| crystal | system | method | remark | base-10 logarithm of the unimolecular rate constant in s⁻¹ for reaction of the pre-reactive complex at 25 °C | common logarithm of the rate per bond in s⁻¹ at sorption equilibrium with 1 bar of gas at 25 °C |
|---|---|---|---|---|---|
| porous organosilicate glass (SiCOH) with two methyl groups to three Si (modelled as Si27C18O45H54) | reaction Si-CH3 + CH3OH → Si-OCH3 + CH4 of one molecule with one Si-CH3 bond, at one 1.84 Å bond picked for a low transition state, with the attacked Si bonded to 3 O and 1 C, and the leaving C to 3 H and 1 Si at angles of 111°, 111° and 112° to the bond | transition-state theory on r2SCAN+rVV10 | not checked against measurements; the glass is a bond-switching model; may be several orders of magnitude too high; no tunnelling or back reaction | -21.3 | -21.4 |